Calculated properties

* BiPO4(101) slab (P21/m, No. 11), O-terminated, with O and BiP beneath: r2SCAN filled surface states above valence top 0.51 eV, empty surface states below conduction bottom 0.36 eV, tensile surface stress averaged over directions 1.1 N/m
* BaAl2Se4(310) slab (P4/nbm, No. 125), terminated by 0.5 Se (out of 2 Se), with a half-occupied layer of Ba, 0.5 Se (out of 2 Se), a half-occupied layer of Al, 1.5 Se (out of 2 Se), a half-occupied layer of Ba, 1.5 Se (out of 2 Se) and 2 Al beneath: r2SCAN+rVV10 filled surface states above valence top 0.32 eV, empty surface states below conduction bottom 0.29 eV, tensile surface stress averaged over directions 0.3 N/m
* Y2MgHfO6(010) slab (P21/c, No. 14), terminated by 2 O, with YO beneath: r2SCAN filled surface states above valence top 0.53 eV, empty surface states below conduction bottom 0.97 eV, tensile surface stress averaged over directions 1.0 N/m
* SrCuSF(102) slab (P4/nmm, No. 129), CuF-terminated, with SrS beneath: r2SCAN filled surface states above valence top 0.30 eV, empty surface states below conduction bottom 0.14 eV, tensile surface stress averaged over directions 1.0 N/m
* K4Ru(NO2)6(10-14) slab (R-3, No. 148), O-terminated, with O, K (out of KN), N (out of KN), O and K beneath: r2SCAN filled surface states above valence top 0.42 eV, tensile surface stress averaged over directions 0.1 N/m
* SrLaAgTe3(001) slab (Cmcm, No. 63), terminated by a half-occupied layer of SrAgTe, with Te beneath: r2SCAN+rVV10 filled surface states above valence top 0.27 eV, tensile surface stress averaged over directions -0.1 N/m
* NiPdF6 (R-3), (01-12) surface, ending in half a plane of F over 2 F and NiPd: r2SCAN+U filled surface states above valence top 0.15 eV, empty surface states below conduction bottom 0.11 eV, tensile surface stress averaged over directions 0.6 N/m
* Co2Mn3O8(100) slab (Pmn21, No. 31), O-terminated, with O (out of MnO), Mn (out of MnO) and Co2MnO4 beneath: r2SCAN+U filled surface states above valence top 0.22 eV, empty surface states below conduction bottom 0.53 eV, tensile surface stress averaged over directions 0.5 N/m